{"compound": "ZnSnO3 with an amorphous structure", "system": "reaction Sn-O + H2 → Sn-H + H-O of one molecule with one Sn-O bond, avg. over 2 typical bond sites", "method": "r2SCAN+rVV10", "remark": "barely checked against measurements; a learned potential made the glass; probably about 0.2 eV too low, to judge by coupled cluster on molecules; the search is unsure in glasses with a metal; reducing the cations instead may be far more favourable; many such bonds gave no path; the molecule may have easier ways to react; at some sites the attacked bond doesn't fully break", "reaction barrier measured from the free molecule and the empty glass [eV]": 1.81}
{"compound": "amorphous SiO2 with one OH group per six Si atoms (Si36O75H6 model)", "system": "reaction Si-OH + HBr → Si-Br + H2O of one molecule with one Si-OH bond, one site selected for a low-lying product, d(Si–O) = 1.62 Å, ∠Si–O–H = 118°, attacked Si with 4 O neighbors, leaving O with 1 H and 1 Si", "method": "r2SCAN+rVV10", "remark": "barely checked against measurements; the glass is a bond-switching model; probably about 0.2 eV too low, to judge by coupled cluster on molecules", "reaction barrier measured from the free molecule and the empty glass [eV]": 0.75, "reaction barrier measured from the molecule's most stable state beside the bond [eV]": 1.31}
{"compound": "α-cristobalite SiO2(101) slab with 4.9 single Si–OH groups per square nanometer of surface", "system": "reaction Mg-O-H* + TiCl4 → Mg-O-TiCl3* + HCl (next cycle's ligand exchange; following O-H* + MgCp2 → O-Mg(C5H5)* + CpH and then O-Mg(C5H5)* + H2O → O-Mg(OH)* + CpH; the grafted Mg is bonded to two O and one OH of the surface), periodic cell with a 1.63 nm² cross section", "method": "rev-vdW-DF2//r2SCAN+rVV10", "remark": "r2SCAN+rVV10 missed its lab check on barriers; the reference surface relaxed to a lower form; the starting fragment isn't quite the equation's", "ΔE‡ relative to separated reactants [eV]": -0.46, "reverse activation energy relative to the adsorbed products [eV]": 0.28}
{"compound": "hydrogen-free silicon oxycarbide glass with 9 atomic percent carbon (simulated as Si42C10O64)", "system": "reaction Si-C + HBr → Si-Br + H-C of one molecule with one Si-C bond, at one 1.97 Å Si–C bond selected for a low transition-state energy, attacked Si coordinated by 2 O and 2 C, leaving C by 4 Si at 84°, 104° and 129° to that bond", "method": "PBE0-D3(BJ) on r2SCAN+rVV10 geometries", "remark": "barely checked against measurements; the glass is a bond-switching model; probably about 0.2 eV too low, to judge by coupled cluster on molecules", "reaction barrier measured from the free molecule and the empty glass [eV]": 1.12, "reaction barrier measured from the molecule's most stable state beside the bond [eV]": 1.39}
{"compound": "GeSe2 with an amorphous structure", "system": "reaction Se-Se + CH3OH → Se-OCH3 + H-Se of one molecule with one Se-Se bond, at one 2.38 Å bond picked for a low transition state, with the attacked Se bonded to 1 Ge and 1 Se, and the leaving Se to 1 Ge and 1 Se at an angle of 96° to the bond", "method": "r2SCAN+rVV10", "remark": "barely checked against measurements; a learned potential made the glass; probably about 0.2 eV too low, to judge by coupled cluster on molecules; a higher saddle may lie on the way; counted from a lower form of the glass", "reaction barrier measured from the free molecule and the empty glass [eV]": 1.36}
{"compound": "Si52N56H16 supercell representing Si-rich amorphous SiN:H with 13 at% H", "system": "reaction Si-Si + NH3 → Si-NH2 + H-Si of one molecule with one Si-Si bond, one 2.6 Å bond screened for low saddle-point energy, nearest neighbours 2 N plus 2 Si for the attacked Si and 1 N plus 3 Si for the leaving Si, whose remaining bonds lie 109°, 112° and 126° from this one", "method": "r2SCAN+rVV10", "remark": "barely checked against measurements; the glass is a bond-switching model; probably about 0.2 eV too low, to judge by coupled cluster on molecules; a higher saddle may lie on the way", "reaction barrier measured from the free molecule and the empty glass [eV]": 0.47, "reaction barrier measured from the molecule's most stable state beside the bond [eV]": 1.07}
{"compound": "Nb2O5 with an amorphous structure", "system": "reaction Nb-O + CH3OH → Nb-OCH3 + H-O of one molecule with one Nb-O bond, min. found across such bonds", "method": "rev-vdW-DF2 on r2SCAN+rVV10 geometries", "remark": "barely checked against measurements; a learned potential made the glass; probably about 0.2 eV too low, to judge by coupled cluster on molecules; the search is unsure in glasses with a metal; the attacked bond doesn't fully break", "reaction barrier measured from the free molecule and the empty glass [eV]": -0.28}
{"compound": "OH/NH-terminated β-Si3N4(0001) (6.0 OH/nm², 6.0 NH/nm²)", "system": "etch step (*N)SiF3 + HF(g) + H2O(g) → *NH + H2O(g) + SiF4(g) (HF breaking the last Si-N back bond, with H2O as the proton's relay; once the site has reacted with 2 HF), periodic slab with a lateral area of 1.50 nm²", "method": "rev-vdW-DF2//r2SCAN+rVV10", "remark": "r2SCAN+rVV10 missed its lab check on barriers; the reference surface relaxed to a lower form; the surface is metastable, as it has a lower form", "E(TS) − E(separated reactants) [eV]": 0.06, "reverse activation energy relative to the adsorbed products [eV]": 1.61}
{"compound": "hydroxyl-terminated β-Ga2O3(010), 5.8 terminal OH and 5.8 bridging OH per nm²", "system": "reaction O-H* + WF6 → O-WF5* + HF (first ligand exchange), 1.37 nm² slab cell", "method": "rev-vdW-DF2//r2SCAN+rVV10", "remark": "r2SCAN+rVV10 missed its lab check on barriers; a higher saddle may lie on the way; a lower path may exist", "apparent activation energy (TS relative to the separated reactants) [eV]": -0.18, "backward barrier from an intermediate [eV]": 0.73, "Ea,overall incl. desorption (largest energy increase from any state to a later one) [eV]": 0.58}
{"compound": "(2×1) Si(100) with F on every dimer atom, one each", "system": "etch step (*Si)SiF3 + Cl(g) → *Si• + SiClF3(g) (Cl• breaking the last Si-Si back bond; once the site has reacted with 2 F2), lateral cell area of 1.18 nm²", "method": "RPBE//r2SCAN+rVV10", "remark": "r2SCAN+rVV10 missed its lab check on barriers; a barrierless path may exist; semilocal DFT tends to lower or remove radicals' barriers; without the halogen atom's spin-orbit coupling", "energy of the transition state relative to the isolated reactants [eV]": 0.16}
{"compound": "La2Si2O7 with an amorphous structure", "system": "reaction La-O + NH3 → La-NH2 + H-O of one molecule with one La-O bond, min. found across such bonds", "method": "PBE0-D3(BJ) on r2SCAN+rVV10 geometries", "remark": "barely checked against measurements; a learned potential made the glass; probably about 0.2 eV too low, to judge by coupled cluster on molecules; the search is unsure in glasses with a metal; the attacked bond doesn't fully break", "reaction barrier measured from the free molecule and the empty glass [eV]": -0.04}
{"compound": "La2Hf2O7 with an amorphous structure", "system": "reaction La-O + NH3 → La-NH2 + H-O of one molecule with one La-O bond, one typical site with d(La–O) = 2.57 Å, CN(attacked La) = 6 O, CN(leaving O) = 4 La, ∠La–O–La = 97°, 98° and 146° to this bond", "method": "PBE0-D3(BJ) on r2SCAN+rVV10 geometries", "remark": "barely checked against measurements; a learned potential made the glass; other bonds change too; probably about 0.2 eV too low, to judge by coupled cluster on molecules; the search is unsure in glasses with a metal; the attacked bond doesn't fully break; a higher saddle may lie on the way", "reaction barrier measured from the free molecule and the empty glass [eV]": 1.60}
{"compound": "BPSG with an atomic ratio B:P:Si = 3:2:14 (modeled as Si28B6P4O75)", "system": "reaction B-O + H2S → B-SH + H-O of one molecule with one B-O bond, for cleavage of one typical 1.35 Å bond between the B under attack (bound to 3 O) and the departing O (bound to 1 B and 1 Si, bond angle 142°)", "method": "r2SCAN+rVV10", "remark": "barely checked against measurements; the glass is a bond-switching model; probably about 0.2 eV too low, to judge by coupled cluster on molecules", "reaction barrier measured from the free molecule and the empty glass [eV]": 1.83, "reaction barrier measured from the molecule's most stable state beside the bond [eV]": 1.99}
{"compound": "Zr2Al2O7 with an amorphous structure", "system": "reaction Al-O + H2 → Al-H + H-O of one molecule with one Al-O bond, for cleavage of one typical Al–O bond of length 1.73 Å, Al center bound to 4 O, departing O bound to 2 Al and 1 Zr, angles at O of 117° and 130° to the bond", "method": "PBE0-D3(BJ) on r2SCAN+rVV10 geometries", "remark": "barely checked against measurements; a learned potential made the glass; other bonds change too; probably about 0.2 eV too low, to judge by coupled cluster on molecules; the search is unsure in glasses with a metal; the attacked bond doesn't fully break", "reaction barrier measured from the free molecule and the empty glass [eV]": 2.08}
{"compound": "ZrSiO4 with an amorphous structure", "system": "reaction Si-O + NH3 → Si-NH2 + H-O of one molecule with one Si-O bond, one bond selected for low product energy, r = 1.68 Å, CN(attacked Si) = 4 O, CN(leaving O) = 1 Si + 2 Zr, angles to the bond at the leaving atom 101° and 129°", "method": "rev-vdW-DF2 on r2SCAN+rVV10 geometries", "remark": "barely checked against measurements; a learned potential made the glass; other bonds change too; probably about 0.2 eV too low, to judge by coupled cluster on molecules; the search is unsure in glasses with a metal", "reaction barrier measured from the free molecule and the empty glass [eV]": 1.33}
{"compound": "Si40C44H60 model of a-SiC:H at 42 at% H", "system": "reaction Si-C + CH3OH → Si-OCH3 + H-C of one molecule with one Si-C bond, avg. over 3 typical bond sites", "method": "r2SCAN+rVV10", "remark": "barely checked against measurements; the glass is a bond-switching model; probably about 0.2 eV too low, to judge by coupled cluster on molecules; at some sites a higher saddle may lie on the way", "reaction barrier measured from the free molecule and the empty glass [eV]": 2.97, "reaction barrier measured from the molecule's most stable state beside the bond [eV]": 2.82}
{"compound": "GeO2 with an amorphous structure", "system": "reaction Ge-O + NH3 → Ge-NH2 + H-O of one molecule with one Ge-O bond, representative 1.76 Å Ge–O bond, attacked Ge with Ge–O distances 1.76, 1.76, 1.76, 1.77 Å, leaving O bonded to 2 Ge at 126° to the bond", "method": "rev-vdW-DF2 on r2SCAN+rVV10 geometries", "remark": "barely checked against measurements; a learned potential made the glass; probably about 0.2 eV too low, to judge by coupled cluster on molecules; the highest of 2 saddles; includes a lasting rearrangement of the glass; a higher saddle may lie on the way", "reaction barrier measured from the free molecule and the empty glass [eV]": 0.72}
{"compound": "GeSe with an amorphous structure", "system": "reaction Ge-Ge + H2 → Ge-H + H-Ge of one molecule with one Ge-Ge bond, representative site, bond length 2.72 Å, first shell of attacked Ge: 2 Se + 1 Ge, first shell of leaving Ge: 2 Se + 2 Ge at 114°, 115°, 127° to the bond", "method": "r2SCAN on r2SCAN+rVV10 geometries", "remark": "barely checked against measurements; a learned potential made the glass; probably about 0.2 eV too low, to judge by coupled cluster on molecules", "reaction barrier measured from the free molecule and the empty glass [eV]": 1.25, "reaction barrier measured from the molecule's most stable state beside the bond [eV]": 1.14}
{"compound": "Si36F8O68 model of FSG (SiOF) containing 7 atom % F", "system": "reaction Si-O + HBr → Si-Br + H-O of one molecule with one Si-O bond, one bond chosen for product stability, 1.63 Å long, coordination 4 O at the attacked Si and 2 Si at the leaving O, angle at that O 128°", "method": "rev-vdW-DF2 on r2SCAN+rVV10 geometries", "remark": "barely checked against measurements; the glass is a bond-switching model; probably about 0.2 eV too low, to judge by coupled cluster on molecules; the highest of 2 saddles", "reaction barrier measured from the free molecule and the empty glass [eV]": 2.45, "reaction barrier measured from the molecule's most stable state beside the bond [eV]": 2.21}
{"compound": "Ge(111) terminated with one H per outermost Ge atom", "system": "etch step (*Ge)GeI3 + I(g) → *Ge• + GeI4(g) (I• breaking the last Ge-Ge back bond), lateral cell area of 1.25 nm²", "method": "HSE06-D3(BJ)//r2SCAN+rVV10", "remark": "this method missed its lab check on barriers; a barrierless path may exist; its electronic state is in doubt; other bonds change too; semilocal DFT tends to lower or remove radicals' barriers; without the halogen atom's spin-orbit coupling", "energy of the transition state relative to the isolated reactants [eV]": 0.39}
{"compound": "a-BN (sp²)", "system": "reaction B-N + HCl → B-Cl + H-N of one molecule with one B-N bond, min. found across such bonds", "method": "PBE0-D3(BJ) on r2SCAN+rVV10 geometries", "remark": "barely checked against measurements; the glass is a bond-switching model; probably about 0.2 eV too low, to judge by coupled cluster on molecules; the molecule may have easier ways to react", "reaction barrier measured from the free molecule and the empty glass [eV]": -0.45}
{"compound": "amorphous SiBCN with 8% H (modelled as Si28B24N54C8H10)", "system": "reaction B-N + HBr → B-Br + H-N of one molecule with one B-N bond, at one 1.43 Å bond picked as typical, with the attacked B bonded to 2 N and 1 C, and the leaving N to 2 B and 1 Si at angles of 107° and 120° to the bond", "method": "rev-vdW-DF2 on r2SCAN+rVV10 geometries", "remark": "barely checked against measurements; the glass is a bond-switching model; this glass's gap and easiest reactions may be those of defects; probably about 0.2 eV too low, to judge by coupled cluster on molecules; the highest of 2 saddles; the attacked bond doesn't fully break", "reaction barrier measured from the free molecule and the empty glass [eV]": 2.15, "reaction barrier measured from the molecule's most stable state beside the bond [eV]": 2.92}
{"compound": "TiSi2O6 with an amorphous structure", "system": "reaction Si-O + NH3 → Si-NH2 + H-O of one molecule with one Si-O bond, avg. over 3 typical bond sites", "method": "PBE0-D3(BJ) on r2SCAN+rVV10 geometries", "remark": "barely checked against measurements; a learned potential made the glass; probably about 0.2 eV too low, to judge by coupled cluster on molecules; the search is unsure in glasses with a metal; at some sites the attacked bond doesn't fully break; at some sites it includes a lasting rearrangement of the glass", "reaction barrier measured from the free molecule and the empty glass [eV]": 1.83}
{"compound": "clean InN(0001)-(2×2) surface with In adatoms", "system": "reaction NH3(g) → NH2* + H* (dissociative adsorption; NH2 goes to the In rest atom and H to the In adatom) at an adatom and the nearest rest atom (bare In and bare In), 1.30 nm² slab cell", "method": "rev-vdW-DF2//r2SCAN+rVV10", "remark": "r2SCAN+rVV10 missed its lab check on barriers; its electronic state is in doubt; the path was followed in a higher electronic state", "apparent activation energy (TS relative to the separated reactants) [eV]": 0.24, "reverse reaction barrier [eV]": 1.46}
{"compound": "Cl-terminated Si0.5Ge0.5(100)-(2×1) surface with one Cl per dimer atom", "system": "etch step (*Ge)SiCl3 + Cl(g) → *Ge• + SiCl4(g) (Cl• breaking the last Si-Ge back bond, from the Si side; once the site has reacted with 2 Cl2), at a site where one Si atom starts bonded to Cl at 2.07, Cl at 2.07, Cl at 2.09, Cl at 2.68, Ge at 2.55 Å, 1.22 nm² cell", "method": "rev-vdW-DF2//r2SCAN+rVV10", "remark": "r2SCAN+rVV10 missed its lab check on barriers; includes the strain of a crowded layer; one random arrangement of the alloy; semilocal DFT tends to lower or remove radicals' barriers; without the halogen atom's spin-orbit coupling", "energy of the transition state relative to the isolated reactants [eV]": -0.19}
{"compound": "Hf2Si2O5N2 with an amorphous structure", "system": "reaction Si-N + HBr → Si-Br + H-N of one molecule with one Si-N bond, at one 1.75 Å bond picked for a low transition state and as typical, with the attacked Si bonded to 2 O and 2 N, and the leaving N to 3 Si at angles of 110° and 120° to the bond", "method": "PBE0-D3(BJ) on r2SCAN+rVV10 geometries", "remark": "barely checked against measurements; a learned potential made the glass; other bonds change too; probably about 0.2 eV too low, to judge by coupled cluster on molecules; the search is unsure in glasses with a metal; the attacked bond doesn't fully break; a higher saddle may lie on the way", "reaction barrier measured from the free molecule and the empty glass [eV]": 1.69}
{"compound": "amorphous Ta2O5", "system": "reaction Ta-O + HCl → Ta-Cl + H-O of one molecule with one Ta-O bond, at one 2.01 Å bond picked for a low transition state, with the attacked Ta bonded to 5 O, and the leaving O to 3 Ta at angles of 100° and 141° to the bond", "method": "r2SCAN+rVV10", "remark": "barely checked against measurements; a learned potential made the glass; probably about 0.2 eV too low, to judge by coupled cluster on molecules; the search is unsure in glasses with a metal; the attacked bond doesn't fully break", "reaction barrier measured from the free molecule and the empty glass [eV]": 0.29, "reaction barrier measured from the molecule's most stable state beside the bond [eV]": 0.28}
{"compound": "bare Ti(0001)", "system": "reaction CoCp(CO)2 → Co(C5H5)(CO)* + CO* (dissociative adsorption), 1.19 nm² cell", "method": "rev-vdW-DF2//r2SCAN+rVV10", "remark": "r2SCAN+rVV10 missed its lab check on barriers; its electronic state is in doubt; r2SCAN+rVV10's magnetism here may be an artefact", "apparent activation energy (TS relative to the separated reactants) [eV]": -6.83, "reverse reaction barrier [eV]": 0.08}
{"compound": "amorphous As2Se3", "system": "reaction As-As + H2 → As-H + H-As of one molecule with one As-As bond, mean over 2 typical bonds", "method": "PBE0-D3(BJ) on r2SCAN+rVV10 geometries", "remark": "barely checked against measurements; a learned potential made the glass; probably about 0.2 eV too low, to judge by coupled cluster on molecules; many such bonds gave no path", "reaction barrier measured from the free molecule and the empty glass [eV]": 1.90, "reaction barrier measured from the molecule's most stable state beside the bond [eV]": 1.85}
{"compound": "a-SiOₓ (x = 1.75, Si40O70 model)", "system": "reaction Si-O + HBr → Si-Br + H-O of one molecule with one Si-O bond, for one representative 1.62 Å Si–O bond, attacked Si coordinated by 4 O, leaving O by 2 Si, Si–O–Si angle 127°", "method": "rev-vdW-DF2 on r2SCAN+rVV10 geometries", "remark": "barely checked against measurements; the glass is a bond-switching model; probably about 0.2 eV too low, to judge by coupled cluster on molecules; the attacked bond doesn't fully break", "reaction barrier measured from the free molecule and the empty glass [eV]": 1.63, "reaction barrier measured from the molecule's most stable state beside the bond [eV]": 1.67}
{"compound": "amorphous Y2Si2O7", "system": "reaction Si-O + NH3 → Si-NH2 + H-O of one molecule with one Si-O bond, at one 1.64 Å bond picked as typical, with the attacked Si bonded to 4 O, and the leaving O to 1 Si and 2 Y at angles of 121° and 128° to the bond", "method": "PBE0-D3(BJ) on r2SCAN+rVV10 geometries", "remark": "barely checked against measurements; a learned potential made the glass; other bonds change too; probably about 0.2 eV too low, to judge by coupled cluster on molecules; the search is unsure in glasses with a metal; the highest of 4 saddles; the H passes by way of another atom; a higher saddle may lie on the way", "reaction barrier measured from the free molecule and the empty glass [eV]": 2.44}
{"compound": "porous organosilicate glass (SiCOH) with a CH3:Si ratio of 2:3 (Si27C18O45H54 model)", "system": "reaction Si-CH3 + HBr → Si-Br + CH4 of one molecule with one Si-CH3 bond, min. found across such bonds", "method": "r2SCAN+rVV10", "remark": "barely checked against measurements; the glass is a bond-switching model; probably about 0.2 eV too low, to judge by coupled cluster on molecules", "reaction barrier measured from the free molecule and the empty glass [eV]": 1.24}